Calculated properties

GGA-PBEsol gives VTaC2 (No. 187) a (ρλ)_ab of 11.00 10⁻¹⁶ Ω m² and an out-of-plane (c-axis) ρλ product of 5.800 10⁻¹⁶ Ω m². GGA-PBEsol gives hexagonal MoP a (ρλ)_ab of 12.45 10⁻¹⁶ Ω m² and an out-of-plane (c-axis) ρλ product of 8.903 10⁻¹⁶ Ω m². GGA-PBEsol gives HfWMoC3 (No. 156) a (ρλ)_ab of 8.571 10⁻¹⁶ Ω m², an out-of-plane (c-axis) ρλ product of 9.523 10⁻¹⁶ Ω m², a Voigt-Reuss-Hill Poisson ratio ν_VRH of 0.283, a polycrystalline P-wave velocity of 6.601 km/s, a transverse elastic wave velocity in the polycrystal of 3.630 km/s and a Debye characteristic temperature from elastic data of 545.5 K. r²SCAN gives AgCd (Pm-3m) (+2.4% uniaxial strain along [111]) a (ρλ)_ab of 9.073 10⁻¹⁶ Ω m², an out-of-plane (c-axis) ρλ product of 8.914 10⁻¹⁶ Ω m² and a σ_uniaxial (tensile > 0) of 1.790 GPa.